First-principles data

In4Al3Sb7 (R3m), R3m order with 29% unlike pairs / PET-OMat-S (machine-learned potential) / lowest q = 0 optical phonon frequency ν_opt (minus sign if imaginary): 20.99 cm⁻¹
Ti2TaRh (#40) / SevenNet-0 (machine-learned potential) / lowest q = 0 optical phonon frequency ν_opt (minus sign if imaginary): 75.78 cm⁻¹
BaAsF (Cmcm) / DFT-PBEsol / lowest q = 0 optical phonon frequency ν_opt (minus sign if imaginary): 78.09 cm⁻¹
Ge3Si2C (#8) / PET-OMAD-S (machine-learned potential) / lowest q = 0 optical phonon frequency ν_opt (minus sign if imaginary): 86.85 cm⁻¹
Ru2Nb2C3 (#12) / MACE-MPA-0 (machine-learned potential) / lowest q = 0 optical phonon frequency ν_opt (minus sign if imaginary): 122.1 cm⁻¹
Ti6CuP2 (#189) / DFT-HSE06 / lowest q = 0 optical phonon frequency ν_opt (minus sign if imaginary): 160.8 cm⁻¹
PtNi2Ga (#119) / MACE-MPA-0 (machine-learned potential) / lowest q = 0 optical phonon frequency ν_opt (minus sign if imaginary): 113.3 cm⁻¹
YInF6 (#148) / DFT (LDA) (remark: doubtful: it relaxed to a cell whose proportions differ from the given one's by over 8%) / lowest q = 0 optical phonon frequency ν_opt (minus sign if imaginary): 54.29 cm⁻¹
Zn3HgS3Se (#38) / PET-OMat-S (machine-learned potential) / lowest q = 0 optical phonon frequency ν_opt (minus sign if imaginary): 34.63 cm⁻¹
Y2Pt6B (#225) / PET-MAD-S 1.6 (machine-learned potential) / lowest q = 0 optical phonon frequency ν_opt (minus sign if imaginary): 66.90 cm⁻¹
Sr2RhFeSn2 (#115) / SevenNet-0 (machine-learned potential) (remark: not the ground state) / lowest q = 0 optical phonon frequency ν_opt (minus sign if imaginary): -42.44 cm⁻¹
Ba2Li6In (#164) / DFT-PBEsol / lowest q = 0 optical phonon frequency ν_opt (minus sign if imaginary): 60.15 cm⁻¹ / power reflection coefficient at 589 nm: 67.03 % / refractive index n (λ = 589 nm): 1.235 / extinction coefficient k at 589 nm: 3.160 / refractive index n (λ = 193 nm): 0.588 / extinction coefficient k at 193 nm: 0.896
Zn2HgSe2Te (#8) / Stillinger-Weber (force field) / lowest q = 0 optical phonon frequency ν_opt (minus sign if imaginary): 67.69 cm⁻¹
MoAu7 (#187) / DFT-r2SCAN / lowest q = 0 optical phonon frequency ν_opt (minus sign if imaginary): 48.01 cm⁻¹
NbCuAl (Imma) / MACE-MPA-0 (machine-learned potential) / lowest q = 0 optical phonon frequency ν_opt (minus sign if imaginary): 95.44 cm⁻¹
Ga5Sb2AsTe3 (#25) / DFT-PBEsol / lowest q = 0 optical phonon frequency ν_opt (minus sign if imaginary): 27.04 cm⁻¹
Ru2CoAl3 (Cmmm) / SevenNet-0 (machine-learned potential) / lowest q = 0 optical phonon frequency ν_opt (minus sign if imaginary): 85.27 cm⁻¹
Co7Ag (#187) / EAM (force field) / lowest q = 0 optical phonon frequency ν_opt (minus sign if imaginary): 97.91 cm⁻¹
C14H8S6 (#14) / r2SCAN+D3(BJ) / lowest q = 0 optical phonon frequency ν_opt (minus sign if imaginary): 15.45 cm⁻¹
TiNi2Al5 (#10) / MACE-MPA-0 (machine-learned potential) / lowest q = 0 optical phonon frequency ν_opt (minus sign if imaginary): -47.81 cm⁻¹
ScCuO3 (#167) / DFT-PBEsol / lowest q = 0 optical phonon frequency ν_opt (minus sign if imaginary): -196.5 cm⁻¹
MgTiZn (#129) / DFT-PBEsol / lowest q = 0 optical phonon frequency ν_opt (minus sign if imaginary): 104.0 cm⁻¹
Sc5SnS4 (#87) / PET-OMat-S (machine-learned potential) / lowest q = 0 optical phonon frequency ν_opt (minus sign if imaginary): 87.66 cm⁻¹
CrFe5Al2 (#139) / DFT (LDA) / lowest q = 0 optical phonon frequency ν_opt (minus sign if imaginary): 186.7 cm⁻¹
TaPd6Bi (#123) / SevenNet-0 (machine-learned potential) / lowest q = 0 optical phonon frequency ν_opt (minus sign if imaginary): 43.43 cm⁻¹
Na2AlF5 (#71) / PET-MAD-S 1.6 (machine-learned potential) / lowest q = 0 optical phonon frequency ν_opt (minus sign if imaginary): 135.5 cm⁻¹
Ni2W2Si3Ge (#99) / DFT-PBEsol / lowest q = 0 optical phonon frequency ν_opt (minus sign if imaginary): 54.54 cm⁻¹
Pb7SiC4 (#156) / PET-MAD-S 1.6 (machine-learned potential) / lowest q = 0 optical phonon frequency ν_opt (minus sign if imaginary): 11.22 cm⁻¹
Mn3Ta5 (#123) / MACE-MPA-0 (machine-learned potential) / lowest q = 0 optical phonon frequency ν_opt (minus sign if imaginary): 59.24 cm⁻¹
C8H10ClN3O (P-1) / rVV10 / lowest q = 0 optical phonon frequency ν_opt (minus sign if imaginary): 44.36 cm⁻¹
La5As4P (#166) / SevenNet-l3i5 (machine-learned potential) / lowest q = 0 optical phonon frequency ν_opt (minus sign if imaginary): 47.16 cm⁻¹
Cu3TeF8 (#21) / SevenNet-0 (machine-learned potential) (remark: doubtful: it relaxed to a cell whose proportions differ from the given one's by over 8%) / lowest q = 0 optical phonon frequency ν_opt (minus sign if imaginary): -150.2 cm⁻¹